* the reaction CH3CH(CH3)OH* → CH3CH(CH3)O* + H* on Ru(0001) precovered with 1.3 cod per nm², 1.59 nm² cell, cod: 1,5-cyclooctadiene: rev-vdW-DF2 (remark: this method missed its lab check on clean surfaces' barriers; the clean surface's cell may differ in width) energy of the transition state less that on the clean surface, both relative to the gas -0.02 eV
* CH3OH* dissociating to CH3O* + H* on Rh(111) at 2.5 Me-amd/nm², 1.57 nm² cell, Me-amd: N,N'-dimethylacetamidinate: RPBE//rev-vdW-DF2 (remark: it binds differently on the clean surface; the clean surface's cell may differ in width) energy of the transition state less that on the clean surface, both relative to the gas 0.24 eV
* the reaction Ir(CH2CHCH2)(CO)3* → Ir(CO)3* + CH2CHCH2* on Ir(111) precovered with 3.1 CH2CHCH2 per nm², 1.61 nm² cell: RPBE//rev-vdW-DF2 (remark: the barrier may be far too high, as the path may not begin at the reactant's lowest pose; the clean surface was searched harder than the layer) energy of the transition state less that on the clean surface, both relative to the gas 1.85 eV
* loss of one H atom from adsorbed N2H4 to the Mo(110) surface, leaving NH2NH* and H*, at a (CH3)3CN precoverage of 2.9 per nm², 1.75 nm² surface supercell: r²SCAN+rVV10//rev-vdW-DF2 (remark: the same calculation in rev-vdW-DF2 missed its lab check on clean surfaces' barriers; the clean surface's cell may differ in width) energy of the transition state less that on the clean surface, both relative to the gas 0.61 eV